| Crystal | Symmetry | Case | Method | Remark | Photon energy at which the absorption coefficient reaches 1 μm⁻¹ [eV] |
|---|---|---|---|---|---|
| As2BeCs4 | R-3m | - | an independent-particle absorption spectrum (r2SCAN, shifted to HSE06's gap) | by direct transitions alone, 0.63 eV above the indirect gap | 2.13 |
| olivine-type Ca2Se4Si | - | - | r2SCAN+rVV10 with independent particles and HSE06's gap, where absorption reaches 1 per μm | 0.36 eV above the gap | 3.82 |
| CaN6 | Ccce | gap: own, wavelength: 589, thickness: 500 | r2SCAN with independent particles and r2SCAN's gap, where absorption reaches 1 per μm | by direct transitions alone, 0.92 eV above the indirect gap | 4.34 |